Computed values

- LuLa, (11-20) film, about 11 Å thick, with Sc for the outermost La: PBEsol E_vac − EF 3.3 eV
- TaCo2Cu(11-20) slab (space group P3m1), 4.0 Å film: PBE E_vac − EF 3.6 eV